First-principles data

Formula, Case, Functional, Remark, Result
"Au_6 on Si(111) terminated with 1 ML CH3, counted as one CH3 per top Si atom", lowest flat-lying form, r2SCAN+rVV10, -, "smallest Au-Au separation within the cluster 2.59 Å; d_min to surface H 2.78 Å; cluster charge by Bader (QTAIM) partitioning -0.01 e; total Hirshfeld spin moment of the cluster 0.0 μB; E_adh, frozen free-cluster reference (positive = bound) 1.03 eV"
Au_2 cluster on monolayer WS2, lowest heaped or upright form, r2SCAN+rVV10, -, "smallest Au-Au separation within the cluster 2.48 Å; d_min to surface S 2.26 Å; cluster charge by Bader (QTAIM) partitioning -0.12 e; total Hirshfeld spin moment of the cluster 0.0 μB; E_adh, frozen free-cluster reference (positive = bound) 1.48 eV"
Au2 cluster adsorbed on the bare TiN(111) surface with Ti termination, lowest flat-lying form, PBEsol, the program warned about an electronic state; the slab's magnetism may be an artefact, "smallest Au-Au separation within the cluster 2.93 Å; d_min to surface Ti 2.64 Å; cluster charge by Bader (QTAIM) partitioning -1.63 e; total Hirshfeld spin moment of the cluster 0.2 μB; E_adh, frozen free-cluster reference (positive = bound) 7.20 eV"
"Au_4/θ-TaN(0001)-Ta (clean surface, Ta-terminated)", lowest flat-lying form, PBEsol, -, "smallest Au-Au separation within the cluster 2.89 Å; d_min to surface Ta 2.67 Å; cluster charge by Bader (QTAIM) partitioning -2.46 e; total Hirshfeld spin moment of the cluster 0.0 μB; E_adh, frozen free-cluster reference (positive = bound) 12.84 eV"
adsorbed gold cluster of 4 atoms on clean MgO(100), lowest heaped or upright form, r2SCAN+rVV10, -, "smallest Au-Au separation within the cluster 2.51 Å; d_min to surface O 2.10 Å; cluster charge by Bader (QTAIM) partitioning -0.51 e; total Hirshfeld spin moment of the cluster 0.0 μB; E_adh, frozen free-cluster reference (positive = bound) 3.16 eV"
a 5-atom Au cluster on bare GaN(10-10), lowest flat-lying form, r2SCAN+rVV10, the flat form isn't level, "smallest Au-Au separation within the cluster 2.56 Å; d_min to surface N 2.13 Å; cluster charge by Bader (QTAIM) partitioning -0.40 e; total Hirshfeld spin moment of the cluster 0.5 μB; E_adh, frozen free-cluster reference (positive = bound) 6.95 eV"
"a 6-atom Au cluster on hydroxylated α-Al2O3(0001), with 15.3 bridging OH per nm²", lowest heaped or upright form, r2SCAN+rVV10, -, "smallest Au-Au separation within the cluster 2.59 Å; d_min to surface O 2.26 Å; cluster charge by Bader (QTAIM) partitioning -0.17 e; total Hirshfeld spin moment of the cluster 0.0 μB; E_adh, frozen free-cluster reference (positive = bound) 2.15 eV"
Au cluster (n = 6) deposited on α-cristobalite SiO2(101) with 4.9 Q³ (single) silanols per nm², lowest flat-lying form, r2SCAN+rVV10, the flat form isn't level, "smallest Au-Au separation within the cluster 2.59 Å; d_min to surface H 2.30 Å; cluster charge by Bader (QTAIM) partitioning 0.02 e; total Hirshfeld spin moment of the cluster 0.0 μB; E_adh, frozen free-cluster reference (positive = bound) 1.89 eV"
"a 3-atom Au cluster on a free monolayer of MoS2, with one top S in 16 missing", lowest heaped or upright form, r2SCAN+rVV10, -, "smallest Au-Au separation within the cluster 2.54 Å; d_min to surface S 2.31 Å; cluster charge by Bader (QTAIM) partitioning -0.19 e; total Hirshfeld spin moment of the cluster 0.1 μB; E_adh, frozen free-cluster reference (positive = bound) 4.40 eV"